First-principles data

Sc6Al2N (Fm-3m) (compare: mixture) was studied in LDA, where its theoretical band gap in LDA equals 0.00 eV.